{"formula": "BaTa2S6", "sg": "P-31m", "xc": "PBEsol", "arithmetic mean of the Voigt and Reuss shear moduli [GPa]": 9.07, "E_VRH [GPa]": 25.23, "stiffness matrix element C11 [GPa]": 90.71, "stiffness matrix element C12 [GPa]": 55.09, "stiffness matrix element C13 [GPa]": 22.77}
{"formula": "Ca4TeSF4", "sg": "C2/m", "xc": "PBEsol", "arithmetic mean of the Voigt and Reuss shear moduli [GPa]": 27.54, "E_VRH [GPa]": 68.39, "Hill-averaged Poisson ratio": 0.242, "longitudinal acoustic velocity (polycrystalline average) [km/s]": 4.853, "transverse sound velocity vt of the polycrystalline aggregate [km/s]": 2.833}